According to B3LYP-D4/C-PCM, the intermediate in the aqueous oxidation of the Si-Si bond of SiH(OSiH3)(SiH3)-SiH3 (a cluster model of silicon's native oxide) by H2SO5 (3 further explicit waters, etchant at 1 mol/L, its parts already together, multistep oxidation; at this point: adduct) has a Si–Si(leaving group) distance of 2.358 angstrom.

At the B3LYP-D4/C-PCM level, the third transition state in the aqueous cleavage of the Si-Si bond of Si(OH)3-SiH2F (a cluster model of silicon) by HF2⁻ (3 further explicit waters, etchant at 1 mol/L, associative path; at this point: H transfer) shows a Si–Si(leaving group) distance of 4.011 angstrom and an abs(ν_imag) of 1131 cm^-1.

At the B3LYP-D4/C-PCM level, the intermediate in the aqueous cleavage of the Si-Si bond of SiH-Si under the dimer of a nine-atom cage cut from Si(100) and capped with H (a cluster model of silicon) by HF2⁻ (3 further explicit waters, etchant at 1 mol/L, associative path; at this point: adduct) shows a Si–Si(leaving group) distance of 2.471 angstrom, a Si–F bond distance (new bond) of 1.937 angstrom and an entering group–reaction centre–leaving group bond angle of 178 degrees.

At the B3LYP-D4/C-PCM level, the intermediate in the aqueous cleavage of the Si-Si bond of Si(OH)3-SiH2CH3 (a cluster model of carbon-doped silicon) by water (3 further explicit waters, in pure water, associative path; at this point: adduct) shows a Si–Si(leaving group) distance of 2.343 angstrom.